Computed values

Compound, Symmetry, Case, Method, Remark, Result
InNi2Zr2, P4/mbm, r2SCAN lattice parameters and atomic positions, r2SCAN+SOC + Boltzmann transport with a constant mean free path, the same calculation in r2SCAN missed its lab check; so anisotropic that a polycrystal's value can lie far from the mean, single-band carrier concentration at 295 K from the absolute value of the mean RH 1.65 ×10²² cm⁻³; 295 K Hall mobility per nm of MFP 2.43 cm²/Vs
Li2Ca, Fd-3m, r2SCAN structure, HSE06 + Boltzmann transport with a constant mean free path, the same calculation in r2SCAN missed its lab check, single-band carrier concentration at 295 K from the absolute value of the mean RH 4.46 ×10²² cm⁻³; 295 K Hall mobility per nm of MFP 1.29 cm²/Vs
Bi2Pt, P31m, r2SCAN lattice parameters and atomic positions, HSE06 + Boltzmann transport with a constant mean free path, "the same calculation in r2SCAN missed its lab check; without dispersion, so weakly bound layers or chains may lie too far apart", single-band carrier concentration at 295 K from the absolute value of the mean RH 0.855 ×10²² cm⁻³; 295 K Hall mobility per nm of MFP 2.46 cm²/Vs
ordered Mg0.75Hg0.25, P6_3/mmc, r2SCAN lattice parameters and atomic positions, r2SCAN + Boltzmann transport with a constant mean free path, this method missed its lab check, single-band carrier concentration at 295 K from the absolute value of the mean RH 1.17 ×10²² cm⁻³; 295 K Hall mobility per nm of MFP 2.67 cm²/Vs
Ca2LiSi3, Pnnm, "after r2SCAN structural relaxation, unit cell with c < a < b", PBEsol + Boltzmann transport with a constant mean free path, "the same calculation in r2SCAN missed its lab check; so anisotropic that a polycrystal's value can lie far from the mean; numerically unsure, as it hardly conducts in one direction", single-band carrier concentration at 295 K from the absolute value of the mean RH 0.729 ×10²² cm⁻³
RuY3, Pnma, "after r2SCAN structural relaxation, unit cell with c < a < b", LAK + Boltzmann transport with a constant mean free path, the same calculation in r2SCAN missed its lab check, single-band carrier concentration at 295 K from the absolute value of the mean RH 4.48 ×10²² cm⁻³; 295 K Hall mobility per nm of MFP 0.383 cm²/Vs
Hg2Rh, P4/mmm, r2SCAN lattice parameters and atomic positions, r2SCAN + Boltzmann transport with a constant mean free path, this method missed its lab check, single-band carrier concentration at 295 K from the absolute value of the mean RH 3.76 ×10²² cm⁻³; 295 K Hall mobility per nm of MFP 1.06 cm²/Vs
I, Immm, "r²SCAN geometry, a < b < c setting", LAK + Boltzmann transport with a constant mean free path, "the same calculation in r2SCAN missed its lab check; without dispersion, so weakly bound layers or chains may lie too far apart; the lattice has imaginary phonons at 295 K in one or more functionals; so anisotropic that a polycrystal's value can lie far from the mean; numerically unsure, as it hardly conducts in one direction", single-band carrier concentration at 295 K from the absolute value of the mean RH 1.23 ×10²² cm⁻³
Al2Sr, Imma, "at the r2SCAN equilibrium geometry, lattice constants ordered a < c < b", HSE06 + Boltzmann transport with a constant mean free path, the same calculation in r2SCAN missed its lab check; so anisotropic that a polycrystal's value can lie far from the mean, single-band carrier concentration at 295 K from the absolute value of the mean RH 0.564 ×10²² cm⁻³; 295 K Hall mobility per nm of MFP 1.82 cm²/Vs
Bi2Pd3S2, I2_13, r2SCAN lattice parameters and atomic positions, r2SCAN + Boltzmann transport with a constant mean free path, this method missed its lab check, single-band carrier concentration at 295 K from the absolute value of the mean RH 1.29 ×10²² cm⁻³; 295 K Hall mobility per nm of MFP 1.64 cm²/Vs
HfOsSi, Ima2, "r2SCAN structure, axes c < a < b", r2SCAN + Boltzmann transport with a constant mean free path, this method missed its lab check; so anisotropic that a polycrystal's value can lie far from the mean, single-band carrier concentration at 295 K from the absolute value of the mean RH 1.17 ×10²² cm⁻³; 295 K Hall mobility per nm of MFP 1.59 cm²/Vs
C14 Laves phase Os2Lu, -, r2SCAN lattice parameters and atomic positions, PBEsol + Boltzmann transport with a constant mean free path, the same calculation in r2SCAN missed its lab check; so anisotropic that a polycrystal's value can lie far from the mean, single-band carrier concentration at 295 K from the absolute value of the mean RH 4.20 ×10²² cm⁻³; 295 K Hall mobility per nm of MFP 1.44 cm²/Vs
MoAl5, R-3c, r2SCAN lattice parameters and atomic positions, r2SCAN + Boltzmann transport with a constant mean free path, this method missed its lab check, single-band carrier concentration at 295 K from the absolute value of the mean RH 1.68 ×10²² cm⁻³; 295 K Hall mobility per nm of MFP 1.74 cm²/Vs
TiOsGe, Ima2, "r2SCAN structure, axes c < a < b", HSE06 + Boltzmann transport with a constant mean free path, the same calculation in r2SCAN missed its lab check; the mean Hall coefficient's sign depends on the scattering that is assumed; so anisotropic that a polycrystal's value can lie far from the mean, single-band carrier concentration at 295 K from the absolute value of the mean RH 1.43 ×10²² cm⁻³; 295 K Hall mobility per nm of MFP 0.720 cm²/Vs
InNiY, P-62m, r2SCAN lattice parameters and atomic positions, LAK + Boltzmann transport with a constant mean free path, the same calculation in r2SCAN missed its lab check; so anisotropic that a polycrystal's value can lie far from the mean, single-band carrier concentration at 295 K from the absolute value of the mean RH 2.71 ×10²² cm⁻³; 295 K Hall mobility per nm of MFP 1.67 cm²/Vs
Pd2BiO4, P-1, "r²SCAN geometry, a < b < c setting", r2SCAN + Boltzmann transport with a constant mean free path, "this method missed its lab check; it has a gap, or nearly one, in some functional, so may be no metal; so anisotropic that a polycrystal's value can lie far from the mean", single-band carrier concentration at 295 K from the absolute value of the mean RH 0.246 ×10²² cm⁻³; 295 K Hall mobility per nm of MFP 3.80 cm²/Vs
ScBe5, P6/mmm, r2SCAN structure, r2SCAN + Boltzmann transport with a constant mean free path, this method missed its lab check, single-band carrier concentration at 295 K from the absolute value of the mean RH 3.81 ×10²² cm⁻³; 295 K Hall mobility per nm of MFP 1.40 cm²/Vs
Bi2Pd2Ba, P2_1/m, "DFT-r2SCAN optimised structure, b0 < a0 < c0", LAK + Boltzmann transport with a constant mean free path, "the same calculation in r2SCAN missed its lab check; without dispersion, so weakly bound layers or chains may lie too far apart; so anisotropic that a polycrystal's value can lie far from the mean", single-band carrier concentration at 295 K from the absolute value of the mean RH 16.4 ×10²² cm⁻³; 295 K Hall mobility per nm of MFP 0.202 cm²/Vs
Li2ZnGe, P63/mmc, r2SCAN structure, PBEsol + Boltzmann transport with a constant mean free path, the same calculation in r2SCAN missed its lab check; so anisotropic that a polycrystal's value can lie far from the mean, single-band carrier concentration at 295 K from the absolute value of the mean RH 0.991 ×10²² cm⁻³; 295 K Hall mobility per nm of MFP 1.46 cm²/Vs
Zr5Ge3, P6_3/mcm, r2SCAN lattice parameters and atomic positions, HSE06 + Boltzmann transport with a constant mean free path, the same calculation in r2SCAN missed its lab check, single-band carrier concentration at 295 K from the absolute value of the mean RH 1.30 ×10²² cm⁻³; 295 K Hall mobility per nm of MFP 1.79 cm²/Vs
Ga3Au6Sr2, R-3c, r2SCAN lattice parameters and atomic positions, LAK + Boltzmann transport with a constant mean free path, the same calculation in r2SCAN missed its lab check, single-band carrier concentration at 295 K from the absolute value of the mean RH 0.698 ×10²² cm⁻³; 295 K Hall mobility per nm of MFP 3.09 cm²/Vs
W3NiB3, Cmcm, "r2SCAN structure, axes a < b < c", PBEsol + Boltzmann transport with a constant mean free path, the same calculation in r2SCAN missed its lab check, single-band carrier concentration at 295 K from the absolute value of the mean RH 3.06 ×10²² cm⁻³; 295 K Hall mobility per nm of MFP 1.40 cm²/Vs
LaB2C2, P4/mbm, r2SCAN lattice parameters and atomic positions, HSE06 + Boltzmann transport with a constant mean free path, the same calculation in r2SCAN missed its lab check, single-band carrier concentration at 295 K from the absolute value of the mean RH 2.13 ×10²² cm⁻³; 295 K Hall mobility per nm of MFP 1.74 cm²/Vs
Heusler ScPd2Sn, Fm-3m, r2SCAN structure, r2SCAN + Boltzmann transport with a constant mean free path, this method missed its lab check, single-band carrier concentration at 295 K from the absolute value of the mean RH 1.63 ×10²² cm⁻³; 295 K Hall mobility per nm of MFP 2.74 cm²/Vs